DFT results

AsNO [P32] by MACE-MPA-0 (machine-learned potential) -> formation energy -0.19 eV/atom
orthorhombic BeZn3S2TeSe [Amm2, #38] by rSCAN (remark: doubtful: it includes the strain energy of another functional's geometry) -> formation energy -0.82 eV/atom
orthorhombic CrFePt2Pd2Cu2 [C222, #21] by r2SCAN+rVV10 (remark: not the ground state) -> net magnetic moment 0.91 μB/atom
rhombohedral BeMg4S4Te [R3m, #160] by GW (G0W0 from r2SCAN) -> computed smallest direct gap 2.665 eV
CaAl2Te2Se2 [Pnc2], on the lattice of SrAl2Te2Se2 by HSE06 -> computed smallest direct gap 2.819 eV
hexagonal Pt2Cu [P6_3/mmc, #194] by TPSS -> volume 14.2 Å³/atom
orthorhombic Sc9Hf2Zr [Immm, #71], -2.25% strain along the [010] axis, no transverse cell relaxation by PBEsol -> lowest optical phonon at the zone centre (negative if imaginary) 78.71 cm⁻¹
triclinic ZnScInSSe3 [P1, #1] by WC (remark: doubtful: it includes the strain energy of another functional's geometry) -> formation energy -0.88 eV/atom